Simulation summary

crystal, space group, system, theory, remark, result
Zr₄S₅Te₃, "Pm, #6", keeping the Pt₄S₅Te₃ lattice, rev-vdW-DF2, "doubtful: a control may not isolate what it is meant to, or may not be quite as described", D(E) averaged from about 0.4 eV below to about 0.4 eV above EF 0.326 states/eV per atom
HfTi2Te6, P-31m, -2.4% biaxial strain in the (0001) plane, r2SCAN+D3(BJ), -, average in-plane stress (σxx + σyy)/2 (tensile > 0) -2.275 GPa
C₂N₂O₆S₂, "C2/c, #15", at a pressure of 6 GPa, r2SCAN+D3(BJ), -, lowest optical phonon frequency at Γ (imaginary shown as negative) 83.16 cm-1
Lu3InC, Pm-3m, +0.8% biaxial strain in the (110) plane, BLYP, -, D(E) averaged from about 0.2 eV below to about 0.2 eV above EF 0.146 states/eV per atom; energy relative to the unstrained structure 1.651 meV/atom; average in-plane stress (σxx + σyy)/2 (tensile > 0) 1.422 GPa
TiIrCu₄, "F4̄3m, #216", "(001)-plane biaxial strain: +2.4%, cell clamped out of plane", DFT-r2SCAN, -, average distance from each atom to its closest neighbor 2.520 Å; minimum distance from Cu to its nearest neighbors 2.388 Å; longest center-to-vertex distance in the Cu coordination polyhedron 2.422 Å
Ni₂InSn₂, "P3m1, #156", -, OFR2, -, mean atomic volume 18 Å³ per atom
K₂UO₄, "Cmmm, #65", -, MACE-MPA-0 (machine-learned potential), -, Hill-averaged shear modulus GH 19.27 GPa; Young's modulus E in the Hill approximation 49.17 GPa; Poisson's ratio (Voigt–Reuss–Hill average) 0.276; longitudinal acoustic velocity (polycrystalline average) 3.891 km/s; polycrystalline transverse sound velocity 2.165 km/s; ΘD (elastic) 256.4 K
TaNi₂, "Fd3̄m, #227", -, SevenNet-l3i5 (machine-learned potential), -, Hill-averaged shear modulus GH 84.05 GPa; Young's modulus E in the Hill approximation 225.6 GPa; elastic stiffness c11 321.0 GPa; elastic stiffness c12 195.8 GPa; elastic stiffness c44 102.4 GPa; Poisson's ratio (Voigt–Reuss–Hill average) 0.342
LiOsBi₂O₆, "R3, #146", -, AM05, doubtful: the smearing may have much effect on the result, magnetization M 0.2 Bohr magnetons per atom
Mo₂IrO₆, "P3̄m1, #164", at a pressure of 7.5 GPa, DFT-r2SCAN, not the ground state, unit-cell edge length a 3.487 Å; lattice constant c 8.286 Å; ρ 9.135 g cm⁻³; average distance from each atom to its closest neighbor 2.084 Å; minimum distance from Mo to its nearest neighbors 2.098 Å; longest center-to-vertex distance in the Mo coordination polyhedron 2.131 Å
FeCoAl₂, "P4/mmm, #123", "P4/mmm chemical order, 33% hetero-pairs", BEEF-vdW, -, D(E) averaged from about 0.4 eV below to about 0.4 eV above EF 0.763 states/eV per atom; spin polarization near the Fermi level -42.05 %; maximum site-projected spin moment 0.562 μB
Ag9Cu, P4/m, -3% biaxial strain in the (100) plane, PET-OMAD-S (machine-learned potential), -, energy relative to the unstrained structure 12.59 meV/atom; average in-plane stress (σxx + σyy)/2 (tensile > 0) -4.057 GPa